Computed values

According to r²SCAN + SOC, ordered Ba1.5Sr0.5Si in Pmc21 (remark: The undoped crystal's own electrons and holes change the coefficient by 10 μV/K or more up to 10¹⁹ per cm³ at 600 K and up to 10²⁰ at 900 K, and the second set's often at heavier doping and lower temperature too. Those values, of which some even have their sign reversed, hang on the gap, and on giving electrons and holes the same relaxation time. r2SCAN usually makes a gap too narrow. HSE06 gives these bands a gap of 0.60 eV) has an intrinsic conductivity per unit relaxation time (σ/τ) at T = 300 K of 0.00045 ×10¹⁸ per Ω m s, an intrinsic conductivity per unit relaxation time (σ/τ) at T = 600 K of 0.072 ×10¹⁸ per Ω m s and an intrinsic conductivity per unit relaxation time (σ/τ) at T = 900 K of 0.52 ×10¹⁸ per Ω m s.

At the HSE06 + SOC level, Bi3O2S3 in I4/mmm shows a relaxation-time-normalized electrical conductivity of the undoped crystal parallel to the a axis at 300 K of 0.0094 ×10¹⁸ per Ω m s, a relaxation-time-normalized electrical conductivity of the undoped crystal parallel to the a axis at 600 K of 0.69 ×10¹⁸ per Ω m s and a relaxation-time-normalized electrical conductivity of the undoped crystal parallel to the a axis at 900 K of 3.5 ×10¹⁸ per Ω m s.

At the HSE06 + SOC level, SrCaMgAsP in Cmc21 shows a relaxation-time-normalized electrical conductivity of the undoped crystal parallel to the a axis at 900 K of 0.00020 ×10¹⁸ per Ω m s, an undoped conductivity σ along lattice vector b divided by scattering time τ at 900 K of 4.2e-05 ×10¹⁸ per Ω m s and an undoped conductivity σ along lattice vector c divided by scattering time τ at 900 K of 0.00010 ×10¹⁸ per Ω m s.

At the r²SCAN + SOC level, holmium tritelluride in Cmcm (remark: The undoped crystal's own electrons and holes change the coefficient by 10 μV/K or more up to 10²¹ per cm³ at 300 K, up to 10²¹ at 600 K and up to 10²¹ at 900 K, and the second set's often at heavier doping and lower temperature too. Those values, of which some even have their sign reversed, hang on the overlap, and on giving electrons and holes the same relaxation time. r2SCAN can close a real gap) shows an intrinsic conductivity per unit relaxation time (σ/τ) at T = 300 K of 710 ×10¹⁸ per Ω m s, an intrinsic conductivity per unit relaxation time (σ/τ) at T = 600 K of 710 ×10¹⁸ per Ω m s and an intrinsic conductivity per unit relaxation time (σ/τ) at T = 900 K of 710 ×10¹⁸ per Ω m s.

At the r²SCAN + SOC level, ordered Hg0.75Cd0.25S in I-42m (remark: The undoped crystal's own electrons and holes change the coefficient by 10 μV/K or more up to 10¹⁸ per cm³ at 300 K, up to 10¹⁹ at 600 K and up to 10²⁰ at 900 K, and the second set's often at heavier doping and lower temperature too. Those values, of which some even have their sign reversed, hang on the gap, and on giving electrons and holes the same relaxation time. r2SCAN usually makes a gap too narrow. HSE06 gives these bands a gap of 0.82 eV) shows an intrinsic conductivity per unit relaxation time (σ/τ) at T = 300 K of 0.035 ×10¹⁸ per Ω m s, an intrinsic conductivity per unit relaxation time (σ/τ) at T = 600 K of 0.50 ×10¹⁸ per Ω m s and an intrinsic conductivity per unit relaxation time (σ/τ) at T = 900 K of 1.5 ×10¹⁸ per Ω m s.

According to r²SCAN + SOC, DyPt3B in P4mm (remark: The undoped crystal's own electrons and holes change the coefficient by 10 μV/K or more up to 10²¹ per cm³ at 300 K, up to 10²¹ at 600 K and up to 10²¹ at 900 K, and the second set's often at heavier doping and lower temperature too. Those values, of which some even have their sign reversed, hang on the overlap, and on giving electrons and holes the same relaxation time. r2SCAN can close a real gap. In the DFT code and without spin-orbit coupling, HSE06 gives these bands no gap) has an intrinsic conductivity per unit relaxation time (σ/τ) at T = 300 K of 340 ×10¹⁸ per Ω m s, an intrinsic conductivity per unit relaxation time (σ/τ) at T = 600 K of 340 ×10¹⁸ per Ω m s and an intrinsic conductivity per unit relaxation time (σ/τ) at T = 900 K of 350 ×10¹⁸ per Ω m s.

According to HSE06 + SOC, MgSnAsP in I212121 has an intrinsic conductivity per unit relaxation time (σ/τ) at T = 900 K of 0.00011 ×10¹⁸ per Ω m s.

At the HSE06 + SOC level, Cu2HgSnTe3Se in Cm shows a σ/τ (undoped, best-conducting axis, 300 K) of 0.044 ×10¹⁸ per Ω m s, a σ/τ (undoped, best-conducting axis, 600 K) of 0.60 ×10¹⁸ per Ω m s, a σ/τ (undoped, best-conducting axis, 900 K) of 1.9 ×10¹⁸ per Ω m s, an undoped electrical conductivity over relaxation time along the second principal axis at 300 K of 0.035 ×10¹⁸ per Ω m s, an undoped electrical conductivity over relaxation time along the second principal axis at 600 K of 0.49 ×10¹⁸ per Ω m s and an undoped electrical conductivity over relaxation time along the second principal axis at 900 K of 1.6 ×10¹⁸ per Ω m s.